{"formula": "Hf7TiC8", "sg": "P4/mmm, no. 123", "case": "B incorporated on the C sublattice (B_{C}) (site 1 of 4), 1/16 substitution", "xc": "HSE06", "energy of substitution [eV]": 1.47}
{"formula": "Sn2Ge5", "sg": "P-1, no. 2", "case": "P incorporated on the Ge sublattice (P_{Ge}) (site 2 of 5), 1/20 substitution", "xc": "LDA", "remark": "doubtful", "energy of substitution [eV]": 0.42}
{"formula": "Cu3Sn", "sg": "P63/mmc, no. 194", "case": "Sb incorporated on the Cu sublattice (Sb_{Cu}), 1/18 substitution", "xc": "r²SCAN", "remark": "doubtful", "energy of substitution [eV]": 1.91}
{"formula": "Ta7Ir6", "sg": "R-3m, no. 166", "case": "W incorporated on the Ta sublattice (W_{Ta}) (15-fold site), 1/28 substitution", "xc": "MACE-MPA-0 (machine-learned potential)", "energy of substitution [eV]": 0.82}
{"formula": "Sr4Zn3Si", "sg": "Pmm2, no. 25", "case": "Al incorporated on the Zn sublattice (Al_{Zn}) (site 1 of 3), 1/12 substitution", "xc": "r²SCAN", "energy of substitution [eV]": 0.03}
{"formula": "Al6AsP5", "sg": "Cm", "case": "S substituting for P (site 2 of 3), 1 in 15", "xc": "LDA", "remark": "doubtful: it includes the strain energy of another functional's geometry", "energy of substitution [eV]": -0.12}
{"formula": "ScZr4N4", "sg": "I4/m, no. 87", "case": "P incorporated on the N sublattice (P_{N}), 1/16 substitution", "xc": "HSE06", "energy of substitution [eV]": 2.47}
{"formula": "RbScCr2O8", "sg": "C2/m", "case": "F substituting for O (site 1 of 3), 1 in 24", "xc": "r2SCAN+rVV10", "remark": "doubtful: it includes the strain energy of another functional's geometry", "energy of substitution [eV]": -0.80}
{"formula": "Ga3N2P", "sg": "Imm2", "case": "Si substituting for P, 1 in 5", "xc": "r2SCAN+D3(BJ)+SOC", "remark": "doubtful: it includes the strain energy of another functional's geometry", "energy of substitution [eV]": 2.41}
{"formula": "GeSb2Te4", "sg": "R3m", "case": "Pd substituting for Ge, 1 in 7", "xc": "r2SCAN+rVV10", "energy of substitution [eV]": 0.23}
{"formula": "Ga2NP", "sg": "Cm, no. 8", "case": "Cd incorporated on the Ga sublattice (Cd_{Ga}) (site 1 of 6), 1/12 substitution", "xc": "HSE06", "energy of substitution [eV]": 1.66}
{"formula": "alpha-AgGaO2", "sg": "R-3m", "case": "Hf substituting for Ga, 1 in 7", "xc": "rSCAN", "remark": "doubtful: it includes the strain energy of another functional's geometry", "energy of substitution [eV]": -3.51}
{"formula": "1T-PtS2", "case": "Sc incorporated on the Pt sublattice (Sc_{Pt}), 1/9 substitution", "xc": "HSE06", "remark": "doubtful: it includes the strain energy of another functional's geometry", "energy of substitution [eV]": -2.43}
{"formula": "In2Ga4As3Sb3", "sg": "P31m", "case": "Al substituting for In, 1 in 6", "xc": "LDA", "remark": "doubtful: it includes the strain energy of another functional's geometry", "energy of substitution [eV]": -0.33}
{"formula": "ThFe2Ge2", "sg": "I4/mmm, no. 139", "case": "In incorporated on the Ge sublattice (In_{Ge}), 1/10 substitution", "xc": "r2SCAN+rVV10", "energy of substitution [eV]": 1.98}
{"formula": "Ti6Pb2O", "sg": "P-3m1, no. 164", "case": "Mn incorporated on the Pb sublattice (Mn_{Pb}), 1/6 substitution", "xc": "BLYP", "remark": "doubtful: it includes the strain energy of another functional's geometry", "energy of substitution [eV]": 0.25}
{"formula": "Ag3PSe4", "sg": "P-43n, no. 218", "case": "Si incorporated on the P sublattice (Si_{P}), 1/4 substitution", "xc": "MACE-MPA-0 (machine-learned potential)", "energy of substitution [eV]": -1.43}
{"formula": "LaCoNiAs2", "sg": "Cmme, no. 67", "case": "Si incorporated on the As sublattice (Si_{As}) (4-fold site), 1/12 substitution", "xc": "PET-MAD-S 1.6 (machine-learned potential)", "energy of substitution [eV]": 0.27}
{"formula": "ScPt2Si2", "sg": "P4/nmm, no. 129", "case": "Ni incorporated on the Si sublattice (Ni_{Si}) (4-fold site), 1/16 substitution", "xc": "HSE06", "remark": "doubtful", "energy of substitution [eV]": 0.80}
{"formula": "Ba3BiO", "sg": "Pm-3m", "case": "Ge substituting for Bi, 1 in 8", "xc": "vdW-DF3-opt2", "remark": "doubtful: it includes the strain energy of another functional's geometry", "energy of substitution [eV]": 0.83}
{"formula": "BeCdSn2As4", "sg": "I-42m, no. 121", "case": "Mg incorporated on the Be sublattice (Mg_{Be}), 1/5 substitution", "xc": "r2SCAN+D3(BJ)", "energy of substitution [eV]": -0.38}
{"formula": "Sn2Si5Ge7", "sg": "I-4m2", "case": "Sb substituting for Ge (site 1 of 4), 1 in 14", "xc": "AM05", "energy of substitution [eV]": 0.86}
{"formula": "LaZr2CrN4", "sg": "P21/m, no. 11", "case": "O incorporated on the N sublattice (O_{N}) (next to 1 Cr), 1/16 substitution", "xc": "r2SCAN+rVV10", "remark": "doubtful: it includes the strain energy of another functional's geometry", "energy of substitution [eV]": -1.89}
{"formula": "TaNb2Rh3", "sg": "P4/mmm, no. 123", "case": "vanadium incorporated on the Ta sublattice, 1/4 substitution", "xc": "MACE-MPA-0 (machine-learned potential)", "energy of substitution [eV]": 0.25}